Calculated properties

scalar-relativistic Hartree-Fock gives a pair of neutral He and Sb atoms in vacuum (lowest electronic state found, relative to the separated-atom limit) (remark: not checked against measurements) an E$_{int}$ at R = 1.4 Å of 5.895 eV, an E$_{int}$ at R = 1.5 Å of 4.578 eV, an E$_{int}$ at R = 1.6 Å of 3.732 eV, an E$_{int}$ at R = 1.8 Å of 2.752 eV, an E$_{int}$ at R = 2 Å of 1.662 eV and an E$_{int}$ at R = 2.2 Å of 0.993 eV.